First-principles data

Compound; Symmetry; Case; Theory; Remark; Magnetic moment [μ_B/atom]
CaMnBi2; P4/nmm; +4.5% shear strain between [110] and [001]; PW91; not the ground state; 1.0
Ni₈CoFe₃; Pmmm; -; r2SCAN meta-GGA; -; 1.4